monoclinic HfO2 in P21/c, Al on Hf's site next to Nb on Hf's site, charge +1, spin 1/2, about C1 symmetry, nucleus: Nb with 7 O at 1.94 to 2.27 Å, part of the defect, 4.04 Å from the atom with the most spin
functional: DD-PBE0 on HSE06 geometries
remark: not checked against measurements; a lower, rearranged state exists
quadrupole coupling eQVzz/h of ⁹³Nb: -84.6 MHz